First-principles data

* wolframite-type magnesium molybdate, Y substituting for Mg: the study of a defect in HSE06 (with r2SCAN's lattice and size correction) defect's donor level by HSE06, below the conduction-band bottom 0.59 eV, defect's deepest level by HSE06, from the nearer band edge 0.59 eV
* skippenite (Bi$_{2}$TeSe$_{2}$), Ge substituting for Bi: the study of a defect in HSE06 (with r2SCAN+rVV10's lattice and size correction) defect's donor level by HSE06, below the conduction-band bottom 0.72 eV, defect's acceptor level by HSE06, above the valence-band top 0.45 eV, defect's deepest level by HSE06, from the nearer band edge 0.45 eV
* Sc$_{5}$YN$_{6}$ [C2/m], W substituting for Sc: a hydrogen-like model (on r2SCAN's band mass) (remark: a hydrogen-like estimate) defect's donor level by HSE06, below the conduction-band bottom 0.00 eV, defect's deepest level by HSE06, from the nearer band edge 0.01 eV
* Bi$_{2}$Ba$_{4}$O [I4mm], La substituting for Ba: a hydrogen-like model (on r2SCAN+rVV10's band mass) (remark: a hydrogen-like estimate) defect's donor level by HSE06, below the conduction-band bottom 0.01 eV, defect's deepest level by HSE06, from the nearer band edge 0.01 eV